DFT results

- SiF⁻ + SiH₃ channel of dissociative attachment to Si(SiH₃)F in the gas phase: CCSD(T)//ωB97X-D3(BJ) (remark: not checked against measurements) 0 K thermochemical threshold energy 1.56 eV
- amorphous SiO2 with 4.1 Si-CH3 per nm², etch step (*O)2Si(CH3)2 + HF(g) + H2O(g) → (*O)SiF(CH3)2 + *OH + H2O(g) (HF breaking the Si-O back bond, with H2O as the proton's relay), at the Si that starts bonded to O at 1.64, O at 1.65, C at 1.84 and C at 1.85 Å, whose 1.65 Å bond breaks, 1.45 nm² cell: HSE06-D3(BJ)//r2SCAN+rVV10 (remark: not checked against measurements; may include the release of crowding strain; one patch of a glass that a learned potential made; one site of one small amorphous model) energy of the separated products relative to the separated reactants -0.62 eV, energy of reaction from infinitely separated reactants to surface-bound products prior to desorption -0.80 eV
- an extra Ru atom in hydrogenated amorphous carbon (a-C:H) with 36% H, mean over cells' lowest sites: DFT (r2SCAN) (remark: not checked against measurements; the glass is a bond-switching model; inside a band) double donor level (2+/+) above Ev -1.08 eV
- gaseous PtOF2⁺, doublet, cation of: difluorooxoplatinum: r2SCAN-D4//ωB97X-D3(BJ) electronic spin-state splitting E_quartet − E_doublet 0.46 eV
- 4H-SiC [P63mc], Ag on Si's site, on the hexagonal site of Si, net spin 2 μB at charge +1 and 3 μB at charge 0: hybrid DFT (HSE06) (remark: such values missed their lab check) relaxation energy in charge state +1, from the equilibrium geometry of charge state 0 0.20 eV, S (q = +1, from the q = 0 geometry) 2.9, effective phonon energy ħΩ in charge state +1, along the +1/0 configuration coordinate 51 meV, relaxation energy in charge state 0, from the equilibrium geometry of charge state +1 0.21 eV, S (q = 0, from the q = +1 geometry) 3.0, effective phonon energy ħΩ in charge state 0, along the +1/0 configuration coordinate 54 meV
- AlMe3 adsorbed on chlorinated monoclinic HfO2(-111), with 2.3 terminal Cl and 6.9 bridging Cl per nm², molecularly adsorbed at 0.76 per nm²: RPA@PBEsol//r2SCAN+rVV10 (remark: not checked against measurements; counts from the monomer, though the vapour can be largely dimers) E_slab+ads − E_slab − E_ads,free -0.48 eV
- clean AlN(10-10), O atom (bonded to H and C; donating an H bond to N) of intact adsorbed acetic acid, adsorbate coverage of 1.08 per nm²: r2SCAN on r2SCAN+rVV10 geometries (remark: at best metastable, as a reacted form is lower) ground-state q_Bader(O) -1.24 e, Bader charge of O with the core hole (hole charge included) -0.77 e, change in adsorbate Bader electron population from the ground state to the core-hole state (overestimates electron transfer) 0.30
- 2H-tungsten diselenide, substitutional Zn impurity at the W site, under the most favourable growth conditions for the dopant, Δμ_Zn = -1.66 eV and Δμ_W = -1.83 eV relative to the elemental phases: r2SCAN+rVV10 with HSE06 band edges (remark: not checked against measurements) defect formation energy at the valence band maximum (q = +1) 3.82 eV, defect formation energy at the valence band maximum (q = 0) 3.92 eV, defect formation energy at the valence band maximum (q = -1) 4.31 eV, defect formation energy at the valence band maximum (q = -2) 5.42 eV, formation energy with the Fermi level at midgap 3.55 eV
- amorphous Ga-Zn-O with Ga:Zn = 2:1, Ga atom (bonded to 4 O; 3.57 Å from the defect) at an O vacancy (charge +2; the missing O was bonded to 3 Ga; nearest metals Ga at 2.0 Å, Ga at 2.2 Å, Ga at 2.4 Å, Zn at 3.1 Å and Ga at 3.1 Å): LAK on r2SCAN geometries (remark: such values missed their lab check; a learned potential made the glass) C_Q(⁷¹Ga) 23.0 MHz
- Al2Ti [Cmmm], interstitial Al, with the a axis shorter than b: PBEsol + dilute-defect thermodynamics (remark: not checked against measurements; a host atom left its site as it relaxed) E_f,eff (low T, stoichiometric composition) 3.89 eV
- diniobium nitride [P-31m, no. 162], substitutional Mo impurity at the Nb site, rich limits from the elemental reference phases or the onset of spontaneous vacancy formation, neglecting secondary compound phases: DFT (r2SCAN) (remark: not checked against measurements) dissolution energy of Mo from bulk Mo (Nb-rich) 1.10 eV, dissolution energy of Mo from bulk Mo (N-rich) -0.48 eV
- gaseous Ru(EtCp)Et⁻, doublet, anion of: ethyl(ethylcyclopentadienyl)ruthenium: ωB97X-D3(BJ) min. Ru-C distance (centre to ligand) 2.096 Å, longest Ru–C distance from the central atom to a ligand 2.254 Å, C-Ru-EtCp angle 146 degrees
- corundum (alumina), interstitial Co, charge-state-specific ground-state geometry: DD-r2SCAN (remark: not checked against measurements) Ω_rel for q = +3 with EF at the valence-band maximum 12.1 Å3, relaxation volume at charge +3, Fermi level at the bottom of the conduction band 36.2 Å3, biaxial strain coefficient of the formation energy ((001) plane, tensile strain positive) in charge state +3, Fermi energy at the valence-band maximum 112 meV/%, first derivative of the defect formation energy with respect to tensile strain, [100] uniaxial stress, q = +3, Fermi level pinned at the top of the valence band 39 meV/%
- amorphous Si4O5N2, one H2 molecule: r2SCAN on r2SCAN+rVV10 geometries (remark: not checked against measurements; a learned potential made the glass; in some cells the top is approximate, as no saddle converged) median Ea for permeation (highest transition state on the easiest route through the glass vs. the free gas, n = 5 cells) 0.68 eV, activation energy for diffusion, from the most stable site to the top of the easiest path through the glass (median of 5 cells) 0.73 eV
- a free-standing (001) film of 6 cation layers cut from polar orthorhombic (Pca21) HfO2, polar axis c, 1×2 cell, with 2 × (OH⁻ added on the positive face and H⁺ added on the negative face), doped with 2 Sc for Hf and 1 O vacancy per 52 Å² cell, dopants in the outermost cation layer at the polarization's negative face: r2SCAN on r2SCAN+rVV10 geometries (remark: not checked against measurements; sensitive to the arrangement of H) dopant-induced shift in the vacuum-level step ΔE_vac (P+ surface minus P− surface) 0.03 eV
- Si(100)-(2×1), with one F on each dimer atom, one impact of a neutral 25 eV Ar atom, incident along the normal, aimed at a point 0.1 Å from the highest Si atom, on a line that passes 0.59 Å from F 1.5 Å above the top and 0.10 Å from Si at the top, slab at 0 K: RPBE on r2SCAN geometries (remark: not checked against measurements; one trajectory, not a mean) energy of the relaxed post-impact slab and all outgoing species at rest, relative to the initial slab plus the isolated projectile 3.03 eV
- a free-standing (101) film of 6 cation layers cut from rutile (P42/mnm) TiO2, 2×1 cell, with 3 H2O taken up on each face per 50 Å² cell: r2SCAN on r2SCAN+rVV10 geometries (remark: not checked against measurements; these methods wrongly put other TiO2 phases below rutile) 0 K formation energy E_f relative to bulk rutile (P42/mnm) and H₂O(g) -7.1 meV per cation
- a-InGaZnO₄ (low density, 4.75 g/cc), O atom (bonded to 2 In and 1 Ga at 1.84 to 2.15 Å), no defects, quench #2: r2SCAN with semicore states (remark: such values missed their lab check; a learned potential made the glass) ¹⁷O C_Q 5.75 MHz
- Ru-doped Cu Σ5 (310)[001] symmetric tilt grain boundary (fcc), solute at the most compressed Cu site of the GB, 1 atom per 0.81 nm²: DFT (r2SCAN) (remark: this method missed its lab check) solute binding energy relative to a substitutional site in bulk Cu, negative if bound 0.42 eV
- amorphous indium gallium zinc oxide with an atomic ratio of In:Ga:Zn = 3:1:2, Zn atom (bonded to 5 O; 3.46 Å from the defect) at an O vacancy holding two H (charge +2; as one H on metal and a hydroxyl; the missing O was bonded to 2 In and 1 Ga; nearest metals In at 2.1 Å, In at 2.4 Å, Ga at 2.4 Å, Ga at 3.2 Å and Zn at 3.5 Å): LAK on r2SCAN geometries (remark: such values missed their lab check; a learned potential made the glass) ⁶⁷Zn C_Q 22.3 MHz
- gas-phase reaction TiCl3(OCH2CF3) → TiCl3 + OCH2CF3: PBE0-D3(BJ) (remark: not checked against measurements) bond strength as the dissociation enthalpy at T = 298 K 369.0 kJ/mol, entropy change of the reaction at 298 K and 1 bar 172 J/(mol K)
- gas-phase reaction Cu(acac)(vtms) → Cu(acac) + SiMe3(vinyl), acac: acetylacetonato, vtms: vinyltrimethylsilane: a collision-limit estimate on ωB97M-V//PBE0-D3(BJ) (remark: not checked against measurements) common logarithm of an upper bound on the high-pressure-limit rate constant in s⁻¹ at 200 °C 1.9, common logarithm of an upper bound on the high-pressure-limit rate constant in s⁻¹ at 300 °C 5.0, common logarithm of an upper bound on the high-pressure-limit rate constant in s⁻¹ at 400 °C 7.2
- a 4-atom Cu cluster on Si0.5Ge0.5(100)-(2×1), with one H on each dimer atom, lowest form found, unreacted with the surface: r2SCAN+rVV10 (remark: this method missed its lab check; an atom lies within the surface; includes the cost of raising sunken adatoms to the surface; rests on an intact structure that is metastable against reacting with the surface; the flat form isn't level) energy gain per atom on clustering of isolated adatoms (positive if clustering is favourable) 0.59 eV, E_(N−1) + E1 − EN (adsorbed clusters and isolated adatom) 0.89 eV
- PtLa [Cmcm, no. 63], (011) single crystal, in-plane transport perpendicular to [100], fully diffuse surface scattering (p = 0): r2SCAN + a Boltzmann size-effect model (remark: not checked against measurements; its bulk resistivity comes from a calculation that missed its lab check) resistivity of a 5 nm wide square wire at 295 K 52.4 uOhm cm, resistivity of a 10 nm wide square wire at 295 K 37.5 uOhm cm, resistivity of a 20 nm wide square wire at 295 K 30.1 uOhm cm
- clean molybdenum (110) surface, reaction MoCp2H2 → MoH(C5H5)2* + H* (MoCp2H2 = bis(cyclopentadienyl)dihydridomolybdenum) at a full inhibitor layer of bis(dimethylamino)dimethylsilane (bound by SiMe2(NMe2)2 → SiC6H17N2* + ½ H2; 2.0 per nm²), 1.54 nm² surface unit cell: r2SCAN+rVV10 (remark: not checked against measurements; from a constrained structure, not a true saddle; the inhibitors move aside, over an unknown barrier; the top may be a constrained point on the way into the layer) saddle-point energy relative to the isolated reactants 0.72 eV, shift of the transition-state energy by the inhibitor, inhibited less uninhibited surface, each at its best site 4.00 eV
- nitrogen-doped silicon (Fd-3m) with a substitutional dopant concentration of 9.2×10²⁰ cm⁻³ (1.85 at.%), periodic dopant array, charge state q = 0, cell fixed to the undoped r2SCAN lattice, local symmetry 3m, no SOC: HSE06 on r2SCAN geometries (remark: not checked against measurements; another form is close in energy, and other methods may prefer it; one dopant per cell can't show mixed charge states) number of free carriers each dopant contributes to the host bands 0.00
- zirconium [P6₃/mmc, no. 194], Be replacing Zr at the I2 fault, (0001) plane,: DFT (r2SCAN) (remark: this method missed its lab check) Δγ per 1% of sites (dilute random solution estimate) -10.1 mJ/m²
- Pt [Fm-3m], Se on Pt's site at the coherent twin boundary on (111): PBEsol on r2SCAN geometries (remark: not checked against measurements; a lower structure may be missing) ΔE_seg (site adjacent to the fault plane, nearest position, negative = segregation favored) -0.095 eV
- Ba dissolved interstitially in amorphous silicon nitride SiN:H with 20% H, defect charge 0, ensemble average over cells: DFT (r2SCAN) (remark: not checked against measurements; the glass is a bond-switching model; a lower path may be missing; may be too low, as a lower state was found) overall barrier to travel 10 Å from the most stable position 4.16 eV
- amorphous Ga-Zn oxide (Ga:Zn = 1:2), Zn atom (neighbours O at 1.96, 2.08 and 2.08 Å; nearest metal Zn at 2.75 Å; 1.72 Å from the defect) with the most spin in its sphere at an O vacancy (charge +1; the missing O was bonded to 1 Ga and 2 Zn; nearest metals Zn at 1.7 Å, Ga at 1.9 Å, Zn at 2.5 Å, Zn at 3.4 Å and Zn at 3.4 Å): HSE06 on r2SCAN geometries (remark: not checked against measurements; a learned potential made the glass; the isotropic part lacks core polarization; this form is never the stable one in HSE06) ⁶⁷Zn isotropic hf coupling 340 MHz, zinc-67 principal hyperfine parameter A of smallest magnitude 330 MHz, intermediate-magnitude principal component of the zinc-67 hyperfine interaction 331 MHz, principal ⁶⁷Zn HFCC (largest in magnitude) 359 MHz
- surface decomposition of SiHBr₃* to SiBr₃* + H* on the Si termination of TiSi₂(111) in the C54 phase: harmonic transition-state theory on r2SCAN+rVV10//rev-vdW-DF2 (remark: the same calculation in rev-vdW-DF2 missed its lab check on barriers; no saddle, as the path falls straight to the products) log10 of the forward rate constant in s⁻¹ at 200 °C 13.0, log10 of the forward rate constant in s⁻¹ at 300 °C 13.0, log10 of the forward rate constant in s⁻¹ at 400 °C 12.9, log10 of the reverse rate constant in s⁻¹ at 300 °C, per site at unit coverages 5.7, log10 of the probability of reaction per surface impingement from the gas at 300 °C -0.4
- nickel monoaluminide [Pm-3m, no. 221], free-standing (100) nanofilm (thickness 1.29 nm), 9 atomic layers, Al-terminated on both sides, ordered N adlayer of 6.1 atoms/nm² on the top surface: PBEsol on rescaled r2SCAN geometries (remark: this method missed its lab check on elements' work functions) work function Φ averaged over both faces 4.00 eV